crystal & space group & method & result \\
\hline
Y$_{8}$Si$_{3}$Te$_{4}$S & #166 & r²SCAN+rVV10 & density of states at the Fermi level with spin-orbit coupling 0.28 per eV per atom \\
Au$_{6}$Zn$_{12}$Ga & #148 & r²SCAN & formation enthalpy -0.15 eV atom⁻¹ \\
K$_{3}$LiSiO$_{4}$ & #14 & r²SCAN & valence-band separation E$_{v1}$ − E$_{v2}$ 0.00 eV \\
Tl$_{2}$SnCl$_{2}$F$_{2}$ & #139 & r²SCAN+rVV10 & abs(C$_{Q}$) for Cl 7.37 MHz; frequency of the uppermost Cl NQR line 3.69 MHz; main component V$_{zz}$ of the EFG tensor at F 5.29 ×10²¹ V/m²; η$_{Q}$(F) 0.09 \\